First-principles data

Crystal & Symmetry & Case & Theory & Remark & Result \\
\hline
MgSnFeF6 & C2 & neutral F vacancy (site 1 of 3), 27-atom cell & TASK & - & net magnetic moment of the simulation cell (spin only) 11 μB; highest spin moment of any atom 3.766 μB \\
Ni3Se4O10Cl2 & C2/m & Fe substituting for Ni (site 1 of 2), 16.7% Fe & AM05+U & not the ground state & net magnetic moment of the simulation cell (spin only) 14 μB; highest spin moment of any atom 3.754 μB \\
alpha-cristobalite SiO$_{2}$ & - & C incorporated on the O sublattice (C$_\text{O}$), 12.5% C & LDA & - & net magnetic moment of the simulation cell (spin only) 2 μB; highest spin moment of any atom 1.669 μB \\
In$_{4}$Al$_{2}$PAs$_{5}$ & P3m1, #156 & neutral antisite Al on the As sublattice (Al$_\text{As}$) (site 5 of 5), 36-atom cell & GGA-PBEsol & doubtful & net magnetic moment of the simulation cell (spin only) 0.247 μB; highest spin moment of any atom 0.015 μB \\
stannite Cu$_{2}$CdSiTe$_{4}$ & I$\bar{4}$2m, #121 & Mn incorporated on the Cu sublattice (Mn$_\text{Cu}$), 1 in 8 & GGA-PBEsol & doubtful: the moment doesn't fit the electron count, so bands are partly filled on this k-mesh & net magnetic moment of the simulation cell (spin only) 4.183 μB; highest spin moment of any atom 3.634 μB \\
Ni$_{3}$O$_{4}$ & Cmmm, #65 & neutral vacancy on the O sublattice (V$_\text{O}$) (4-fold site), 28-atom cell & HSE & - & net magnetic moment of the simulation cell (spin only) 17.99 μB; highest spin moment of any atom 1.762 μB \\
CoNiCuSi & F$\bar{4}$3m, #216 & Ir incorporated on the Co sublattice (Ir$_\text{Co}$), 1 in 8 & EV93 & doubtful & net magnetic moment of the simulation cell (spin only) 2.765 μB; highest spin moment of any atom 0.440 μB \\
Tl$_{3}$NbS$_{4}$ & I$\bar{4}$3m, #217 & Hg incorporated on the Tl sublattice (Hg$_\text{Tl}$), 8.33% Hg & PBEsol+SOC & - & net magnetic moment of the simulation cell (spin only) 0.996 μB; highest spin moment of any atom 0.271 μB; maximum magnitude of the site-projected orbital moment 0.001 μB \\